Compound, Symmetry, Case, Functional, Result
Cr2GaN, "R3m, #160", "(11-20) surface plane, d_slab = 4.2 Å", DFT (PBEsol), WF 4.3 eV
Ba3GeO5, P-43m, "Cs substituting for Ba, 1 in 12", PET-OMat-S (machine-learned potential), substitutional energy 3.3 eV
CoNiCu, "P4mm, #99", -, DFT (PBEsol), ΔEf 0.1 eV/atom
Ti5TaIr2, "P-4m2, #115", "Ir-site Ru, 1-in-8 replacement", MS1, density of states N(E) averaged over approximately EF ± 0.4 eV 1.127 states/eV per atom
Sc3In3Al2N8, P3m1, -, evGW0@r2SCAN, calculated widest DOS gap near the Fermi level EF 2.716 eV; calculated occupied-unoccupied gap 2.716 eV
Ga8TeSe5S2, "P1, #1", -, DFT-LDA, calculated widest DOS gap near the Fermi level EF 0.379 eV; calculated occupied-unoccupied gap 0.379 eV
BaHOBr, "Pnma, #62", "(010) surface plane, d_slab = 10.8 Å", HSEsol+SOC, valence band maximum below the vacuum level 6.4 eV
Y2Al3Si2, C2/m, "Ta substituting for Y, 1 in 8", r2SCAN meta-GGA, a-axis length 10.01 Å; lattice parameter b 3.997 Å; lattice parameter c 6.566 Å; mean dopant–neighbour distance over the 11 closest atoms 2.934 Å; relative change in volume per atom -3.050 %
Y2Cu2Te, "P-6m2, #187", "Cu-site Fe (site 2 of 2), 1-in-12 replacement", r2SCAN meta-GGA, density of states N(E) averaged over approximately EF ± 0.4 eV 0.634 states/eV per atom; spin polarization near the Fermi level -12.15 %; total spin moment per cell 2.335 μ_B; largest atomic spin magnetic moment 2.651 μ_B
Ni2InSn3, "P42/mcm, #132", -, HSE06 hybrid DFT, V/N 20 Å³ per atom
W2MoGe3Si3, "Fmm2, #42", "Si-site Al (next to 1 Ge, 4 Mo, 4 Si and 1 W), 1-in-12 replacement", HSE06 hybrid DFT, substitutional energy 0.1 eV
IrCo4Ag3, "P3m1, #156", -, r2SCAN meta-GGA, magnetic moment 1.0 μB per atom